HfO2 (Pca21), Ta on Hf's site next to Zr on Hf's site, charge -1, spin 1, about C1 symmetry, nucleus: Hf with 7 O at 2.05 to 2.22 Å, 3.46 Å from the atom with the most spin by HSE (remark: hardly checked against measurements for such a metal; the electron may be partly the host's own; the isotropic part lacks core polarization) → principal component of A(¹⁷⁷Hf) with the smallest absolute value 8.67 MHz, intermediate-magnitude principal value of the ¹⁷⁷Hf hyperfine tensor 9.40 MHz, principal component of A(¹⁷⁷Hf) with the largest absolute value 9.71 MHz